## cubic ScAuZnIn in F-43m, No. 216
PET-OMat-S (machine-learned potential) results
bulk modulus: 83 GPa